Calculated properties

CoNi3Pd2 [P3m1], on the lattice of CoNi3Cu2
functional: HSE06
magnetic moment per atom: 0.80 μB/atom